Calculated properties

Crystal & Space group & System & Theory & Remark & Result \\
\hline
Ag2 La1 Mg2 & I4/mmm & - & DFT-r2SCAN & - & formation energy -0.24 eV per atom \\
Ag1 B2 Cu1 S2 Se2 & C2 & +1.6% biaxial strain parallel to (010) & DFT-PBEsol & - & volume 16.2 Å³ per atom \\
Al1 As2 Ga2 P1 & Imm2 & - & optB88-vdW & - & calculated band gap 1.22 eV \\
Ag2Ga3Al3 & R32 & - & DFT-r2SCAN & - & formation energy 0.12 eV per atom \\
Al3 In1 Ti2 & Cmmm & - & DFT-HSE06 & - & density of states within about 0.2 eV of the Fermi level 0.305 states/eV per atom \\
Al1 H1 Rb1 Sb1 & P3m1 & - & DFT (LDA) & - & volume 24.8 Å³ per atom \\
Ag1 Mg1 Pd1 Zn1 & F-43m & - & rSCAN & - & density of states within about 0.2 eV of the Fermi level 0.310 states/eV per atom; mean Fermi velocity 11.54 10⁵ m/s \\
Mo3 Nb1 & Cmcm & - & r2SCAN+D3(BJ)-ATM+SOC & - & density of states within about 0.2 eV of the Fermi level 0.449 states/eV per atom \\
Ba3Fe2PbO9 & P-3m1 & - & PET-OMat-S (machine-learned potential) & not the ground state & elastic constant C44 64.47 GPa; Poisson's ratio (Hill average) 0.239; longitudinal speed of sound in a polycrystal 5.320 km/s; transverse speed of sound in a polycrystal 3.114 km/s; elastic Debye temperature 425.1 K \\
ZrTi5N6 & P4/mmm & - & PET-OMat-S (machine-learned potential) & - & formation energy -1.75 eV per atom \\
Ag1 Au1 S1 & P2_1/m & +2% biaxial strain parallel to (100) & r2SCAN+rVV10 & - & volume 22.2 Å³ per atom \\
Ge1 Hf1 O4 & I4_1/a & uniaxial strain ε = +2.4% along [100] & DFT-PBEsol & without LO-TO splitting & highest zone-center phonon frequency 760 cm⁻¹ \\
Li2MgPbSe4 & I-4 & - & SevenNet-l3i5 (machine-learned potential) & - & volume 27.6 Å³ per atom \\
BaSrPdGa & R3m & at 4 GPa & DFT-PBEsol & - & volume 29.0 Å³ per atom \\
Ag2 Bi1 Cl6 Tl1 & R3 & +3% biaxial strain parallel to (0001) & DFT-r2SCAN & without LO-TO splitting & highest zone-center phonon frequency 251 cm⁻¹ \\
As2 Ga3 N1 & I-4m2 & +1.5% biaxial strain parallel to (001) & MS-PBEl & - & volume 19.1 Å³ per atom \\